DFT results

| Formula | System | Functional | Remark | Result |
|---|---|---|---|---|
| α-cristobalite SiO2(101) with 4.9 Si-H per nm² | reaction Si-H* + Hf(NEtMe)4 → Si-NEtMe* + HfH(NEtMe)3 (Hf(NEtMe)4 = tetrakis(ethylmethylamido)hafnium), 1.63 nm² cell | rev-vdW-DF2//r2SCAN+rVV10 | not checked against measurements | reaction energy with the products still adsorbed, referenced to the separated reactants 0.03 eV; reaction energy from the separated reactants to the separated products 0.17 eV; by-product desorption energy 0.13 eV |
| bare TiN(100) | reaction [C6H5O]* + MoCl5 → Cl* + [C6H5O]MoCl4 at a full inhibitor layer of phenol (bound by phenol → C6H5O* + ½ H2; 5.6 per nm²), less one molecule per cell,, 1.78 nm² cell | r2SCAN+rVV10 | not checked against measurements | reaction energy from the separated reactants to the separated products -0.58 eV |
| amorphous HfO2 with 6.7 OH per nm² | reaction O-H* + Mo(NtBu)2(NMe2)2 → O-Mo(NtBu)2(NMe2)* + HNMe2 (Mo(NtBu)2(NMe2)2 = bis(tert-butylimido)bis(dimethylamido)molybdenum), 2.39 nm² cell | r2SCAN+rVV10 | not checked against measurements; one patch of a glass that a learned potential made | reaction energy with the products still adsorbed, referenced to the separated reactants -2.34 eV; reaction energy from the separated reactants to the separated products -1.35 eV; by-product desorption energy 0.99 eV |
| clean (110) surface of tungsten | reaction C8H17S* + H2O → OctSH + OH* at a full inhibitor layer of 1-octanethiol (bound by OctSH → C8H17S* + ½ H2; 6.1 per nm²), 1.48 nm² cell | optB88-vdW//r2SCAN+rVV10 | r2SCAN+rVV10 missed its lab check on layers' densities and losses | reaction energy with the products still adsorbed, referenced to the separated reactants 0.82 eV; reaction energy from the separated reactants to the separated products 2.66 eV; reaction energy including product desorption, relative to the separated reactants, with the surface annealed 2.37 eV; by-product desorption energy 1.84 eV |
| bare Ru(0001) | reaction Ru(tmm)(CO)3 → C7H5O3Ru* + H* (by C-H scission; Ru(tmm)(CO)3 = tricarbonyl(trimethylenemethane)ruthenium) at a full inhibitor layer of (tert-butyl)(dimethylamino)dimethylsilane (bound by SiMe2(tBu)(NMe2) → SiC8H20N* + ½ H2; 1.9 per nm²), 1.57 nm² cell | rev-vdW-DF2//r2SCAN+rVV10 | not checked against measurements; the inhibitors move aside, over an unknown barrier | reaction energy with the products still adsorbed, referenced to the separated reactants 0.17 eV |